DFT results

crystal  symmetry  method  result
Pb3SnTe2S2  P4/mmm  PBE  density ρ 7.082 g cm⁻³; average nearest-neighbor distance 3.122 angstrom; a-axis length 4.434 angstrom; unit cell dimension c 12.64 angstrom; average bond length from S to its 6 closest atoms 3.143 angstrom; average bond length from Te to its 6 closest atoms 3.143 angstrom
aluminum indium antimonide (AlIn3Sb4)  Pm-3m  PBEsol  density ρ 6.729 g cm⁻³; average nearest-neighbor distance 2.981 angstrom; a-axis length 5.961 angstrom; average bond length from In to its 6 closest atoms 2.981 angstrom; average bond length from Al to its 6 closest atoms 2.981 angstrom